{"compound": "ULi4O5", "space_group": "I4/m, No. 87", "system": "face: (0 0 1)", "method": "DFT-r2SCAN", "area fraction of {001} facets in the Wulff shape [%]": 24}
{"compound": "rutile CrO2", "space_group": "P42/mnm", "system": "face: (0 0 1)", "method": "DFT-r2SCAN", "area fraction of {001} facets in the Wulff shape [%]": 9}
{"compound": "NaRhBi", "space_group": "I4/mmm", "system": "face: (0 0 1)", "method": "r2SCAN+rVV10", "area fraction of {001} facets in the Wulff shape [%]": 52}
{"compound": "Co2BaB2", "space_group": "I4/mmm, No. 139", "system": "face: (0 0 1)", "method": "DFT-r2SCAN", "area fraction of {001} facets in the Wulff shape [%]": 39}
{"compound": "Cu2MgSiS4", "space_group": "I-42m", "system": "face: (0 0 1)", "method": "r2SCAN+rVV10", "remark": "with most of the surface rearranged", "area fraction of {001} facets in the Wulff shape [%]": 23}
{"compound": "Lu4Te5", "space_group": "P-1, No. 2", "method": "DFT-r2SCAN", "area fraction of {001} facets in the Wulff shape [%]": 0.0}
{"compound": "layered perovskite MoSr2O4", "method": "DFT-r2SCAN", "area fraction of {001} facets in the Wulff shape [%]": 33}
{"compound": "TaLa2N2S2", "space_group": "I4/mmm, No. 139", "system": "face: (0 0 1)", "method": "DFT-r2SCAN", "area fraction of {001} facets in the Wulff shape [%]": 57}
{"compound": "Cs3SiF7", "space_group": "P4/mbm, No. 127", "system": "face: (0 0 1)", "method": "r2SCAN+rVV10", "area fraction of {001} facets in the Wulff shape [%]": 2}
{"compound": "MgAs2O6", "space_group": "P4_2/mnm, No. 136", "system": "face: (0 0 1)", "method": "DFT-r2SCAN", "area fraction of {001} facets in the Wulff shape [%]": 0.0}
{"compound": "Na4RuH6", "space_group": "P4/mnc", "system": "face: (0 0 1)", "method": "DFT-r2SCAN", "area fraction of {001} facets in the Wulff shape [%]": 1}
{"compound": "Ir4Ho3Sr2Ge4Si6", "space_group": "P4/mbm, No. 127", "system": "face: (0 0 1)", "method": "DFT-r2SCAN", "area fraction of {001} facets in the Wulff shape [%]": 3}
{"compound": "BiLa3O2", "space_group": "I4/mmm, No. 139", "method": "DFT-r2SCAN", "area fraction of {001} facets in the Wulff shape [%]": 1}
{"compound": "NdTeF", "space_group": "P4/nmm, No. 129", "system": "face: (0 0 1)", "method": "r2SCAN+rVV10", "area fraction of {001} facets in the Wulff shape [%]": 41}